When rhombohedral RbK3ZnP2 (R3m, rhombohedral) is calculated with DFT (LDA) (remark: doubtful: it includes the strain energy of another functional's geometry), the ΔE_mix vs. R-3m K4ZnP2 and R-3m Rb4ZnP2 is 2.449 meV per atom.
We ran B3LYP on rhombohedral Rb2K2ZnP2 (R3m, rhombohedral) (remark: doubtful: it includes the strain energy of another functional's geometry) and found that its ΔE_mix vs. R-3m K4ZnP2 and R-3m Rb4ZnP2 is 6.662 meV per atom.